compound  case  functional  remark  shortest bond length Zn-O [Å]  longest bond length Zn-O [Å]  bond length Zn-N (to the adsorbate) [Å]
hydroxylated wurtzite ZnO(0001), with 5.6 bridging OH per nm²  surface Zn atom (bonded to 3 O, and to N of the adsorbate; 1.3 Å below the adsorbate-free surface's top heavy atom) beside reacted trisilylamine (split into H8NSi3 (on O and Zn) and H (on Zn)), coverage 0.92 per nm²  r2SCAN+rVV10  the slab has an unscreened polarization field; other products may be lower  1.95  2.01  2.15